{"compound": "3C-silicon carbide", "space_group": "F-43m", "system": "Au incorporated on the Si sublattice, total magnetic moment 2 μB for q = +1 and 3 μB for q = 0", "method": "HISS + one-dimensional multiphonon theory with HSE06 coupling", "remark": "such values missed their lab check badly, and real capture can be far faster", "direct non-radiative multiphonon capture cross-section for holes at 300 K, defect initially in charge state 0 [cm²]": 1.6e-16}
{"compound": "monoclinic hafnium oxide", "system": "Zr–La defect pair (Zr_Hf–La_Hf), total magnetic moment 3 μB for q = +2 and 2 μB for q = +1", "method": "DD-r²SCAN + one-dimensional multiphonon theory with HSE06 coupling", "remark": "the host also self-traps holes; from an extrapolated curve; such values missed their lab check badly, and real capture can be far faster", "direct non-radiative multiphonon capture cross-section for holes at 300 K, defect initially in charge state +1 [cm²]": 6.1e-17}